Simulation summary

## MgMoF6 (space group R-3), bands: r2scan
DFT (r2SCAN) results
bandwidth W of the frontier d states: 0.19 eV
magnitude of the largest tight-binding hopping matrix element of the frontier d bands: 0.019 eV
spread in frontier d-orbital energies εd: 0.06 eV